Calculated properties

baddeleyite-type hafnium dioxide, neutral $\mathrm{H_{i}}$ center, 24-site supercell, μ_Hf at the Hf-rich limit | PET-MAD-S 1.6+D3(BJ) (machine-learned potential) | defect formation energy 1.31 eV
FeNiB in Ima2, (010) surface, 5.0-Å-thick slab | DFT-PBEsol | mean distance to the nearest neighbour 2.002 Å | distance between the film's outermost nuclei 4.063 Å | shortest distance between two atoms 1.946 Å